First-principles data

hydroxylated α-cristobalite SiO2(101) (single silanols, 4.9 OH/nm²), band of the Hf-O stretch of OH bonded to Hf (mixed with the motion of the slab's own bonds; the highest in wavenumber of 3 such; one mode per cell) at the reacting site before the step Hf-O-H* + SiCl4 → Hf-O-SiCl3* + HCl (earlier: HfCl4 binds at O-H and loses Cl as HCl, then H2O replaces the grafted group's Cl with OH, releasing HCl (three times)), 1.6 nm² surface cell
functional: GGA-PBEsol
remark: not checked against measurements; less sure, as it couples to atoms that were held
per-cell infrared absorption intensity for light polarized normal to the surface: 63 km/mol

pristine Ru(0001) slab, band of the antisymmetric Ru-S stretch of S bonded to C and three Ru (one mode per cell) at the reacting site after the step EtSH → SEt* + H* (EtSH dissociates at a bond to H), 1.0 nm² surface cell
functional: r2SCAN+rVV10
remark: not checked against measurements; the product may have lower forms
per-cell infrared absorption intensity for light polarized normal to the surface: 0.0 km/mol

clean Si(111)-2×2 with adatoms, band of the Si-H stretch of SiH bonded to three Si (one mode per cell) at the reacting site after the step GeH4(g) → GeH3* + H* (at an adatom and the nearest rest atom (bare Si and bare Si)), 1.5 nm² surface cell
functional: r2SCAN+rVV10
remark: not checked against measurements; this method's intensities are noisy on Si and Ge, and weak ones by twofold or more; the product may have lower forms
per-cell infrared absorption intensity for light polarized normal to the surface: 8.4 km/mol

β-Si3N4(0001) covered with NH2 (6.0 nm⁻²) and NH (6.0 nm⁻²), band of the symmetric N-H stretch of weakly hydrogen-bonded NH2 bonded to Si (3 modes per cell) at the reacting site before the step N-H* + Hf(OMe)4 → N-Hf(OMe)3* + MeOH, 1.5 nm² surface cell
functional: rev-vdW-DF2
remark: not checked against measurements
per-cell infrared absorption intensity for light polarized normal to the surface: 0.2 km/mol

Ge(100)-(2×1) with coadsorbed OH and H (one pair per dimer, all OH along one edge of the dimer row), band of the wag of CH2 bonded to C and N (mixed with the umbrella of CH3 bonded to C; 3 modes per cell) at the reacting site after the step O-H* + Hf(NEtMe)4 → O-Hf(NEtMe)3* + HNEtMe, 1.3 nm² surface cell
functional: GGA-PBEsol
remark: not checked against measurements; the product may have lower forms
per-cell infrared absorption intensity for light polarized normal to the surface: 4.4 km/mol

α-Al2O3(0001) (hydroxylated, bridging OH: 15.3 nm⁻²), band of the Al-O stretch of OH bonded to two Al (mixed with the bend of OH bonded to two Al; motion of the slab's own bonds; the higher in wavenumber of 2 such; one mode per cell) at the reacting site after the step O-H* + MoOCl4 → O-MoOCl3* + HCl, 1.4 nm² surface cell
functional: GGA-PBEsol
remark: not checked against measurements; the product may have lower forms; less sure, as it couples to atoms that were held; rough, from few k-points
per-cell infrared absorption intensity summed over x and y in the surface plane: 63 km/mol

HfO2(-111) (monoclinic, hydroxylated, terminal OH 2.3/nm², bridging OH 2.3/nm²), band of the bend of OH bonded to two Hf (mixed with the Hf-O stretch of OH bonded to two Hf; the 5th highest in wavenumber of 5 such; one mode per cell) at the reacting site after the step O-HfCl3* + H2O → O-HfCl2(OH)* + HCl (earlier: HfCl4 binds at O-H and loses Cl as HCl), 1.3 nm² surface cell
functional: GGA-PBEsol
remark: not checked against measurements; the product may have lower forms
per-cell infrared absorption intensity for light polarized normal to the surface: 27 km/mol

4H-SiC(0001) with 1 ML of H atop the surface Si atoms, band of the Si-H stretch of SiH bonded to three C (3 modes per cell) at the reacting site after the step Si-H* + SiMe3(NMe2) → Si-SiMe3* + HNMe2, 1.0 nm² surface cell
functional: GGA-PBEsol
remark: not checked against measurements; the product may have lower forms; rough, from few k-points
per-cell infrared absorption intensity summed over x and y in the surface plane: 8.9 km/mol